{"compound": "monoclinic (P21/c) HfO2 with Si on 12.5% of the cation sites, with the dopants filling adjacent cation planes in turn, normal to the polar phase's a axis", "system": "stress-free, Hf28Si4O64 cell", "method": "HSE", "remark": "not checked against measurements", "shortest edge length of the pseudo-cubic unit cell [angstrom]": 5.074, "middle pseudocubic lattice parameter [angstrom]": 5.131, "longest cell edge in the pseudocubic setting [angstrom]": 5.295}
{"compound": "Hf0.5Zr0.5O2:Sr (3.12 cat%) in the monoclinic P21/c phase with compensating V_O on 1.56% of sites", "system": "0% biaxial strain relative to the polar phase's (001) plane, lowest-energy orientation for this phase, one Zr16Hf15SrO63 SQS cell", "method": "DFT-LDA", "remark": "not checked against measurements", "shortest edge length of the pseudo-cubic unit cell [angstrom]": 5.003, "middle pseudocubic lattice parameter [angstrom]": 5.207, "longest cell edge in the pseudocubic setting [angstrom]": 5.236}
{"compound": "ZrO2:Mg (3.12 cat%) in the monoclinic P21/c phase with compensating V_O on 1.56% of sites", "system": "-1% biaxial strain relative to the polar phase's (111) plane, lowest-energy orientation for this phase, one Zr31MgO63 SQS cell", "method": "r²SCAN+rVV10", "remark": "not checked against measurements; the monoclinic phase is strongly distorted", "shortest edge length of the pseudo-cubic unit cell [angstrom]": 5.090, "middle pseudocubic lattice parameter [angstrom]": 5.160, "longest cell edge in the pseudocubic setting [angstrom]": 5.346}
{"compound": "ZrO2:Al (6.25 cat%) in the monoclinic P21/c phase with compensating V_O on 1.56% of sites", "system": "+3% biaxial strain relative to the polar phase's (111) plane, lowest-energy orientation for this phase, one Zr30Al2O63 SQS cell", "method": "GGA-PBEsol", "remark": "not checked against measurements", "shortest edge length of the pseudo-cubic unit cell [angstrom]": 4.983, "middle pseudocubic lattice parameter [angstrom]": 5.142, "longest cell edge in the pseudocubic setting [angstrom]": 5.311}
{"compound": "tetragonal (P42/nmc) ZrO2 with Cr on 18.8% of the cation sites and compensating vacancies on 4.69% of the O sites", "system": "stress-free, one quasi-random Zr26Cr6O61 cell", "method": "r²SCAN", "remark": "not checked against measurements; the tetragonal cell is distorted, and is tetragonal only on average", "shortest edge length of the pseudo-cubic unit cell [angstrom]": 5.053, "middle pseudocubic lattice parameter [angstrom]": 5.089, "longest cell edge in the pseudocubic setting [angstrom]": 5.119}
{"compound": "lanthanum-doped tetragonal HfO2 (space group P42/nmc) with La on 12.5% of its cation sites and compensating vacancies on 3.12% of its O sites", "system": "0% biaxial strain relative to the polar phase's (111) plane, lowest-energy orientation for this phase, one Hf28La4O62 SQS cell", "method": "GGA-PBEsol", "remark": "not checked against measurements; the tetragonal cell is distorted, and is tetragonal only on average; nearer to cubic than to tetragonal", "shortest edge length of the pseudo-cubic unit cell [angstrom]": 5.128, "middle pseudocubic lattice parameter [angstrom]": 5.149, "longest cell edge in the pseudocubic setting [angstrom]": 5.176}
{"compound": "monoclinic (P21/c) Hf0.5Zr0.5O2 with Mg on 3.12% of the cation sites and W on 3.12% of the cation sites", "system": "stress-free, one quasi-random Hf15Zr15MgWO64 cell", "method": "r²SCAN+rVV10", "remark": "not checked against measurements", "shortest edge length of the pseudo-cubic unit cell [angstrom]": 5.101, "middle pseudocubic lattice parameter [angstrom]": 5.195, "longest cell edge in the pseudocubic setting [angstrom]": 5.266}
{"compound": "antipolar orthorhombic (Pbca) HfO2 with Zr on 75% of the cation sites, with the dopants filling adjacent cation planes in turn, normal to the polar phase's a axis", "system": "unstrained Zr24Hf8O64 supercell", "method": "DFT-LDA", "shortest edge length of the pseudo-cubic unit cell [angstrom]": 4.977, "middle pseudocubic lattice parameter [angstrom]": 5.023, "longest cell edge in the pseudocubic setting [angstrom]": 5.203}
{"compound": "tetragonal (P42/nmc) ZrO2 doped with 25 at.% Ce (cation basis)", "system": "zero pressure, one Zr24Ce8O64 SQS", "method": "r²SCAN+rVV10", "shortest edge length of the pseudo-cubic unit cell [angstrom]": 5.170, "middle pseudocubic lattice parameter [angstrom]": 5.176, "longest cell edge in the pseudocubic setting [angstrom]": 5.263}
{"compound": "monoclinic (P21/c) HfO2 with Y on 6.25% of the cation sites and Nb on 6.25% of the cation sites", "system": "clamped to the polar phase's (001) plane at +2% biaxial strain, in its own lowest orientation, one quasi-random Hf28Y2Nb2O64 cell", "method": "r²SCAN", "remark": "not checked against measurements", "shortest edge length of the pseudo-cubic unit cell [angstrom]": 5.137, "middle pseudocubic lattice parameter [angstrom]": 5.143, "longest cell edge in the pseudocubic setting [angstrom]": 5.363}
{"compound": "tetragonal (P42/nmc) Hf0.5Zr0.5O2 doped with 18.8 at.% Sn (cation basis)", "system": "zero pressure, one Hf13Zr13Sn6O64 SQS", "method": "GGA-PBEsol", "remark": "not checked against measurements", "shortest edge length of the pseudo-cubic unit cell [angstrom]": 5.070, "middle pseudocubic lattice parameter [angstrom]": 5.077, "longest cell edge in the pseudocubic setting [angstrom]": 5.238}
{"compound": "co-substituted antipolar Pbca-Hf0.5Zr0.5O2 with Y at a cation fraction of 6.25% and F at an anion fraction of 3.12%", "system": "zero pressure, one Hf15Zr15Y2O62F2 SQS", "method": "GGA-PBEsol", "remark": "not checked against measurements", "shortest edge length of the pseudo-cubic unit cell [angstrom]": 5.025, "middle pseudocubic lattice parameter [angstrom]": 5.084, "longest cell edge in the pseudocubic setting [angstrom]": 5.249}
{"compound": "bismuth-doped tetragonal Hf0.5Zr0.5O2 (space group P42/nmc) with Bi on 18.8% of its cation sites and compensating vacancies on 4.69% of its O sites", "system": "zero pressure, one Hf13Zr13Bi6O61 SQS", "method": "DFT-LDA", "remark": "not checked against measurements; the tetragonal cell is distorted, and is tetragonal only on average", "shortest edge length of the pseudo-cubic unit cell [angstrom]": 5.117, "middle pseudocubic lattice parameter [angstrom]": 5.124, "longest cell edge in the pseudocubic setting [angstrom]": 5.137}
{"compound": "monoclinic (P21/c) ZrO2 with Ga on 6.25% of the cation sites and compensating vacancies on 1.56% of the O sites", "system": "clamped to the polar phase's (001) plane at -3% biaxial strain, in its own lowest orientation, one quasi-random Zr30Ga2O63 cell", "method": "GGA-PBEsol", "remark": "not checked against measurements", "shortest edge length of the pseudo-cubic unit cell [angstrom]": 4.890, "middle pseudocubic lattice parameter [angstrom]": 5.090, "longest cell edge in the pseudocubic setting [angstrom]": 5.418}
{"compound": "HfO2:Ba (3.12 cat%) in the monoclinic P21/c phase with compensating V_O on 1.56% of sites", "system": "-2% biaxial strain relative to the polar phase's (001) plane, lowest-energy orientation for this phase, one Hf31BaO63 SQS cell", "method": "r²SCAN+rVV10", "remark": "not checked against measurements", "shortest edge length of the pseudo-cubic unit cell [angstrom]": 4.919, "middle pseudocubic lattice parameter [angstrom]": 5.148, "longest cell edge in the pseudocubic setting [angstrom]": 5.337}
{"compound": "monoclinic (P21/c) ZrO2 with Nd on 12.5% of the cation sites and compensating vacancies on 3.12% of the O sites", "system": "stress-free, one quasi-random Zr28Nd4O62 cell", "method": "HSE", "remark": "not checked against measurements", "shortest edge length of the pseudo-cubic unit cell [angstrom]": 5.212, "middle pseudocubic lattice parameter [angstrom]": 5.247, "longest cell edge in the pseudocubic setting [angstrom]": 5.364}
{"compound": "Sc,F-codoped t-ZrO2 (P42/nmc) with 3.12% Sc on the cation sublattice and 1.56% F on the anion sublattice", "system": "zero pressure, one Zr31ScO63F SQS", "method": "GGA-PBEsol", "remark": "not checked against measurements", "shortest edge length of the pseudo-cubic unit cell [angstrom]": 5.070, "middle pseudocubic lattice parameter [angstrom]": 5.070, "longest cell edge in the pseudocubic setting [angstrom]": 5.178}
{"compound": "Hf0.5Zr0.5O2:Yb (12.5 cat%) in the monoclinic P21/c phase with compensating V_O on 3.12% of sites", "system": "zero pressure, one Hf14Zr14Yb4O62 SQS", "method": "DFT-LDA", "remark": "not checked against measurements", "shortest edge length of the pseudo-cubic unit cell [angstrom]": 5.120, "middle pseudocubic lattice parameter [angstrom]": 5.160, "longest cell edge in the pseudocubic setting [angstrom]": 5.267}
{"compound": "tetragonal (P42/nmc) ZrO2 doped with 12.5 at.% Si (cation basis)", "system": "zero pressure, one Zr28Si4O64 SQS", "method": "HSE", "remark": "not checked against measurements; the tetragonal cell is distorted, and is tetragonal only on average", "shortest edge length of the pseudo-cubic unit cell [angstrom]": 5.033, "middle pseudocubic lattice parameter [angstrom]": 5.043, "longest cell edge in the pseudocubic setting [angstrom]": 5.253}
{"compound": "monoclinic (P21/c) HfO2 with Cr on 18.8% of the cation sites and compensating vacancies on 4.69% of the O sites", "system": "stress-free, one quasi-random Hf26Cr6O61 cell", "method": "DFT-LDA", "remark": "not checked against measurements", "shortest edge length of the pseudo-cubic unit cell [angstrom]": 5.021, "middle pseudocubic lattice parameter [angstrom]": 5.077, "longest cell edge in the pseudocubic setting [angstrom]": 5.189}
{"compound": "monoclinic P21/c HfO2", "system": "coherent with the (101) plane of the polar phase at -1% biaxial strain, in its own most stable orientation", "method": "GGA-PBEsol", "remark": "not checked against measurements; the monoclinic phase is strongly distorted", "shortest edge length of the pseudo-cubic unit cell [angstrom]": 4.968, "middle pseudocubic lattice parameter [angstrom]": 5.158, "longest cell edge in the pseudocubic setting [angstrom]": 5.483}
{"compound": "centrosymmetric orthorhombic (Pbcn) HfO2 with Cd dopants on 6.25% of the metal sites and dopant-compensating vacancies on 3.12% of the O sites", "system": "zero pressure, one Hf30Cd2O62 SQS", "method": "r²SCAN", "remark": "not checked against measurements", "shortest edge length of the pseudo-cubic unit cell [angstrom]": 4.915, "middle pseudocubic lattice parameter [angstrom]": 5.246, "longest cell edge in the pseudocubic setting [angstrom]": 5.758}
{"compound": "tetragonal (P42/nmc) ZrO2 doped with 6.25 at.% Ti (cation basis)", "system": "-3% biaxial strain relative to the polar phase's (001) plane, lowest-energy orientation for this phase, one Zr30Ti2O64 SQS cell", "method": "r²SCAN+rVV10", "remark": "not checked against measurements", "shortest edge length of the pseudo-cubic unit cell [angstrom]": 4.889, "middle pseudocubic lattice parameter [angstrom]": 5.106, "longest cell edge in the pseudocubic setting [angstrom]": 5.268}
{"compound": "antipolar orthorhombic Pbca HfO2 with 1.56% uncompensated O vacancies on the O sites", "system": "epitaxially constrained to the polar phase's 0% biaxially strained (111) plane, in its own most stable orientation, Hf32O63 cell", "method": "DFT-LDA", "remark": "not checked against measurements", "shortest edge length of the pseudo-cubic unit cell [angstrom]": 4.958, "middle pseudocubic lattice parameter [angstrom]": 4.991, "longest cell edge in the pseudocubic setting [angstrom]": 5.179}
{"compound": "Hf0.5Zr0.5O2:Lu (6.25 cat%) in the monoclinic P21/c phase with compensating V_O on 1.56% of sites", "system": "0% biaxial strain relative to the polar phase's (001) plane, lowest-energy orientation for this phase, one Hf15Zr15Lu2O63 SQS cell", "method": "DFT-LDA", "remark": "not checked against measurements", "shortest edge length of the pseudo-cubic unit cell [angstrom]": 5.007, "middle pseudocubic lattice parameter [angstrom]": 5.201, "longest cell edge in the pseudocubic setting [angstrom]": 5.237}
{"compound": "In-substituted Pbca Hf0.5Zr0.5O2 (antipolar orthorhombic), In/(all cations) = 12.5%, compensating O vacancy site fraction = 3.12%", "system": "zero pressure, one Hf14Zr14In4O62 SQS", "method": "GGA-PBEsol", "remark": "not checked against measurements", "shortest edge length of the pseudo-cubic unit cell [angstrom]": 5.047, "middle pseudocubic lattice parameter [angstrom]": 5.068, "longest cell edge in the pseudocubic setting [angstrom]": 5.231}
{"compound": "antipolar orthorhombic (Pbca) Hf0.5Zr0.5O2 with Ce on 6.25% of the cation sites", "system": "clamped to the polar phase's (001) plane at 0% biaxial strain, in its own lowest orientation, one quasi-random Hf15Zr15Ce2O64 cell", "method": "GGA-PBEsol", "remark": "not checked against measurements", "shortest edge length of the pseudo-cubic unit cell [angstrom]": 5.040, "middle pseudocubic lattice parameter [angstrom]": 5.061, "longest cell edge in the pseudocubic setting [angstrom]": 5.260}
{"compound": "HfO2:La (12.5 cat%) in the monoclinic P21/c phase with compensating V_O on 3.12% of sites", "system": "zero pressure, one Hf28La4O62 SQS", "method": "r²SCAN+rVV10", "remark": "not checked against measurements", "shortest edge length of the pseudo-cubic unit cell [angstrom]": 5.176, "middle pseudocubic lattice parameter [angstrom]": 5.231, "longest cell edge in the pseudocubic setting [angstrom]": 5.325}
{"compound": "tetragonal (P42/nmc) Hf0.5Zr0.5O2 doped with 6.25 at.% Ge (cation basis)", "system": "+1% biaxial strain relative to the polar phase's (001) plane, lowest-energy orientation for this phase, one Hf15Zr15Ge2O64 SQS cell", "method": "r²SCAN+rVV10", "remark": "not checked against measurements; the tetragonal cell is distorted, and is tetragonal only on average", "shortest edge length of the pseudo-cubic unit cell [angstrom]": 5.038, "middle pseudocubic lattice parameter [angstrom]": 5.068, "longest cell edge in the pseudocubic setting [angstrom]": 5.330}
{"compound": "Hf0.5Zr0.5O2:La,Ta (6.25 and 6.25 cat%, respectively) in the monoclinic P21/c phase", "system": "zero pressure, one Hf14Zr14La2Ta2O64 SQS", "method": "HSE", "remark": "not checked against measurements", "shortest edge length of the pseudo-cubic unit cell [angstrom]": 5.174, "middle pseudocubic lattice parameter [angstrom]": 5.205, "longest cell edge in the pseudocubic setting [angstrom]": 5.353}
{"compound": "P21/c monoclinic HfO2 with cation-site Al (6.25%) and anion-site F (3.12%)", "system": "zero pressure, one Hf30Al2O62F2 SQS", "method": "HSE", "remark": "not checked against measurements", "shortest edge length of the pseudo-cubic unit cell [angstrom]": 5.115, "middle pseudocubic lattice parameter [angstrom]": 5.132, "longest cell edge in the pseudocubic setting [angstrom]": 5.313}
{"compound": "antipolar orthorhombic (Pbca) HfO2 with Gd on 6.25% of the cation sites and compensating vacancies on 1.56% of the O sites", "system": "stress-free, one quasi-random Hf30Gd2O63 cell", "method": "r²SCAN+rVV10", "remark": "not checked against measurements", "shortest edge length of the pseudo-cubic unit cell [angstrom]": 5.027, "middle pseudocubic lattice parameter [angstrom]": 5.074, "longest cell edge in the pseudocubic setting [angstrom]": 5.239}